- hexagonal ScS(10-10) slab in P63/mmc, hexagonal: PET-MAD, on structures that it relaxed and DFT didn't (remark: on (10−10), with the saddle 0.34 eV below the gas) dissociative adsorption barrier of gas-phase NH3 (MLIP, on MLIP-relaxed structures) 0.00 eV